[r²SCAN0] SiGe3C2O2S2 (P1) (remark: doubtful: it includes the strain energy of another functional's geometry): energy of mixing from Ge2COS and Si2COS in the Cc structure = -9.314 meV/atom